At the rev-vdW-DF2 level, substitutional Mo on the S sublattice next to an adjacent V_S in the same S sublayer of unsupported monolayer 2H-MoS<sub>2</sub> (remark: not checked against measurements) shows an energy of formation of the charge-neutral defect, using elemental bcc Mo and α-phase S as references of 7.57 eV, a formation energy in charge state 0 with the chemical potentials at the Mo-rich limit of 4.90 eV and a formation energy in charge state 0 with the chemical potentials at the S-rich limit of 10.25 eV. At the DFT-HSE06 level, substitutional Hf on the Mo site next to Se vacancy in freestanding 2H-MoSe<sub>2</sub> monolayer (remark: not checked against measurements) shows a formation energy when neutral (from hcp Hf, bcc Mo and solid Se) of 2.13 eV. According to r2SCAN+rVV10, an adatom of H on free-standing monolayer WS2 (2H) under 2% biaxial tension (remark: not checked against measurements) has a neutral defect formation energy referenced to H<sub>2</sub> gas of 1.82 eV. At the r2SCAN+rVV10 level, freestanding monolayer h-BN with CH at the N site (remark: not checked against measurements) shows a formation energy when neutral (from graphite, H2 gas and N2 gas) of 2.82 eV. At the rev-vdW-DF2 level, N on Se's site beside N on Se's site across the layer in free-standing monolayer 2H-WSe2 (remark: not checked against measurements) shows a formation energy for charge state q = 0, with μ_Se from solid Se and the other species referenced to N<sub>2</sub> gas of 2.33 eV. At the r2SCAN+rVV10 level, Cl adatom on freestanding monolayer 1T-SnSe<sub>2</sub> (remark: not checked against measurements) shows a neutral defect formation energy referenced to Cl<sub>2</sub> gas of 0.24 eV. At the r2SCAN+rVV10 level, Hf on Se's site in free-standing monolayer 1T-HfSe2 (remark: depends on the cell's size; the same atoms are lower as another defect; not checked against measurements) shows a formation energy when neutral (from hcp Hf and solid Se) of 5.36 eV, a formation energy in charge state 0 with the chemical potentials at the Hf-rich limit of 3.16 eV and a formation energy in charge state 0 with the chemical potentials at the Se-rich limit of 9.76 eV. At the rev-vdW-DF2 level, S on Hf's site in free-standing monolayer 1T-HfS2 (remark: not checked against measurements) shows a formation energy when neutral (from α-S and hcp Hf) of 6.29 eV, a formation energy in charge state 0 with the chemical potentials at the Hf-rich limit of 8.64 eV and a formation energy in charge state 0 with the chemical potentials at the S-rich limit of 1.57 eV. At the rev-vdW-DF2 level, Te vacancy filled by CO in a freestanding 2H-MoTe<sub>2</sub> monolayer (remark: not checked against measurements) shows a formation energy when neutral (from graphite, O2 gas and solid Te) of 0.01 eV. At the DFT-HSE06 level, Ag on Pd's site beside a vacancy of Se in free-standing monolayer PdSe2 (pentagonal) (remark: a hybrid suits the metal reservoir poorly; not checked against measurements) shows a formation energy when neutral (from fcc Ag, fcc Pd and solid Se) of 3.26 eV. According to DFT-HSE06, a vacancy of Se beside a vacancy of Se in the same plane in free-standing monolayer SnSe (puckered) (remark: not checked against measurements) has a neutral defect formation energy relative to bulk Se of 4.05 eV, a formation energy in charge state 0 with the chemical potentials at the Sn-rich limit of 2.47 eV and a formation energy in charge state 0 with the chemical potentials at the Se-rich limit of 4.05 eV. At the rev-vdW-DF2 level, C on In's site in free-standing monolayer InSe (remark: a lower bound, as the guest's own compounds aren't counted; not checked against measurements) shows an E<sub>f</sub>(q=0) under In-rich conditions with graphite as the C reference of 4.86 eV and an E<sub>f</sub>(q=0) under Se-rich conditions with graphite as the C reference of 3.98 eV. At the DFT-HSE06 level, an adatom of H on free-standing monolayer GaTe (remark: the same atoms are lower as another defect; not checked against measurements) shows a neutral defect formation energy referenced to H<sub>2</sub> gas of 1.85 eV. At the DFT-HSE06 level, Pt-substitutional Ru in freestanding ML 1T-PtS<sub>2</sub> (remark: a hybrid suits the metal reservoir poorly; a lower bound, as the guest's own compounds aren't counted; not checked against measurements) shows a neutral defect formation energy under Pt-rich conditions, with μ_Ru referenced to hcp Ru of 0.94 eV and a neutral defect formation energy under S-rich conditions, with μ_Ru referenced to hcp Ru of -0.50 eV. At the DFT-HSE06 level, Se on Pt's site in free-standing monolayer 1T-PtSe2 (remark: depends on the cell's size; a hybrid suits the metal reservoir poorly; not checked against measurements) shows a formation energy when neutral (from solid Se and fcc Pt) of 2.35 eV, a formation energy in charge state 0 with the chemical potentials at the Pt-rich limit of 3.12 eV and a formation energy in charge state 0 with the chemical potentials at the Se-rich limit of 0.80 eV. At the DFT-HSE06 level, Ge on S's site in free-standing monolayer 1T-SnS2 (remark: the same atoms are lower as another defect; not checked against measurements) shows a formation energy when neutral (from diamond-structure Ge and α-S) of 3.00 eV. According to DFT-HSE06, Sb adatom on freestanding monolayer 1T-ZrSe<sub>2</sub> (remark: not checked against measurements) has a neutral defect formation energy relative to bulk Sb of 1.90 eV. According to r2SCAN+rVV10, H adsorbed on a freestanding phosphorene monolayer (remark: not checked against measurements) has a neutral defect formation energy referenced to H<sub>2</sub> gas of 0.96 eV. According to rev-vdW-DF2, an adatom of H on the S face on free-standing monolayer WSSe (Janus 2H) (remark: the same atoms are lower as another defect; not checked against measurements) has a neutral defect formation energy referenced to H<sub>2</sub> gas of 1.83 eV. At the DFT-HSE06 level, Ta on Zr's site beside an adatom of H in free-standing monolayer 1T-ZrS2 (remark: a lower bound, as the guest's own compounds aren't counted; not checked against measurements) shows a formation energy in the neutral charge state (Zr-rich, bcc Ta and H<sub>2</sub> gas as the Ta and H reservoirs) of 2.82 eV and a formation energy in the neutral charge state (S-rich, bcc Ta and H<sub>2</sub> gas as the Ta and H reservoirs) of -2.47 eV.